| compound | system | functional | remark | result |
|---|---|---|---|---|
| amorphous InGaZnO4 (cooled at 270 K/ps) | Zn atom (bonded to 4 O; 2.44 Å from the defect) at interstitial H (charge +1; as a hydroxyl; nearest metals Zn at 2.4 Å, Zn at 2.6 Å, In at 2.7 Å, Ga at 3.0 Å and In at 3.0 Å) | r2SCAN meta-GGA | not checked against measurements; a learned potential made the glass; includes a lasting rearrangement of the glass; without the cell's charged background, about 0.2 eV higher per unit of positive charge; with the core hole its sign may differ | initial-state Zn 1s binding-energy shift (relative to its element's mean in the defect-free film) -0.09 eV; initial-state Zn 1s binding-energy shift (relative to the same atom without the defect) -0.02 eV |
| α-cristobalite SiO2(101) with 4.9 single silanols per nm² | reaction O-H* + NiCp2 → O-Ni(C5H5)* + CpH (first ligand exchange), 1.63 nm² cell | transition-state theory on r2SCAN+rVV10 | this method missed its lab check on barriers; the products lie above the transition state | log10 of the rate constant of crossing the barrier in s⁻¹ (from the adsorbed state, 100 °C) 0.4; log10 of the rate constant of crossing the barrier in s⁻¹ (from the adsorbed state, 200 °C) 2.8; log10 of the rate constant of crossing the barrier in s⁻¹ (from the adsorbed state, 300 °C) 4.5; log10 of the rate constant of crossing the barrier in s⁻¹ (from the adsorbed state, 400 °C) 5.6 |